{"formula": "Mg2Cd5STe6", "sg": "R3m", "case": "-1.2% biaxial strain in the (0001) plane", "xc": "HSE06", "a-axis length [angstrom]": 4.500, "cell parameter along the c axis [angstrom]": 78.60, "density [g/cm^3]": 5.090, "mean nearest-neighbor separation [angstrom]": 2.736, "shortest center-to-vertex distance in the S coordination polyhedron [angstrom]": 2.438, "longest S–X distance (X = first-shell neighbor) [angstrom]": 2.681}
{"formula": "CaTlO₆Br", "sg": "P312", "case": "lattice fixed to that of CaTlO₆I", "xc": "GAM", "remark": "without LO-TO splitting", "highest Γ-point phonon frequency [1/cm]": 580}